DFT results

r2SCAN gives magnesium on the aluminum site in InAl3P4 [P-43m] (chemically ordered alloy) a Bader charge on Mg for defect charge state q = -1 of 1.61 e.